Simulation summary

We ran HSE06 on Na<sub>3</sub>SbBr<sub>6</sub> (space group P2<sub>1</sub>/c) and found that its theoretical VBM–CBM gap is 3.71 eV.